DFT results

1. bare amorphous HfO2, surface Hf atom (bonded to 5 O, and to O of the adsorbate; 1.9 Å below the adsorbate-free surface's top heavy atom) beside reacted H2O (split into OH (on Hf) and H (on O)), coverage 0.84 per nm²: r2SCAN+rVV10 (remark: one small patch, and a learned potential made the glass; other products may be lower) shortest Hf–O bond 1.98 Å, longest Hf–O bond length 2.24 Å, bond length between surface Hf and adsorbate O 2.02 Å